First-principles data

When TiV3Ru4 (Pmmm) is calculated with r2SCAN, the net magnetization is 0.28 μB/atom.
When La6IrTe5 (C2/m) is calculated with r2SCAN+rVV10, the net magnetization is 0.11 μB/atom.
We ran r2SCAN+U on MnAl2Sb2(PO4)6 (R-3) and found that its net magnetization is 0.14 μB/atom.
We ran r2SCAN on AgBi6O4(AsO4)4 (P-1) and found that its net magnetization is 0.03 μB/atom.
When Nb2MnIn (P4/mmm) is calculated with r2SCAN, the net magnetization is 0.00 μB/atom.
We ran r2SCAN+U on HgCoNpO6 (C2/c) and found that its net magnetization is 0.00 μB/atom.
When Ti2Te2S (P21/m) is calculated with r2SCAN, the net magnetization is 0.05 μB/atom.
When SrMnOS (Pnma) is calculated with r2SCAN, the net magnetization is 0.00 μB/atom.
When ordered Rb0.5Na0.5PuI4 (P2/m) is calculated with r2SCAN+U, the net magnetization is 0.83 μB/atom.
We ran r2SCAN on Y12Ni6Pt (Im-3) and found that its net magnetization is 0.21 μB/atom.
We ran r2SCAN+rVV10 on Rb3CuCl5 (Ibam) and found that its net magnetization is 0.11 μB/atom.
When Rb2K4Au2O (I4/mmm) is calculated with r2SCAN, the net magnetization is 0.06 μB/atom.